Calculated properties

## Ge2Si3 (Imma)
DFT (PBEsol) results
atomic volume: 21.0 Å^3/atom

## Ta5WCr4 (P4/mmm)
DFT (r2SCAN) results
electronic DOS in a window of about ±0.2 eV centered on the Fermi energy: 0.992 states/eV per atom

## LaSH (P-6m2)
RPA@r²SCAN results
remark: doubtful: it includes the strain energy of another functional's geometry
heat of formation: -1.78 eV atom⁻¹

## CsScS2 (R-3m)
r²SCAN0 results
computed VBM–CBM gap: 3.60 eV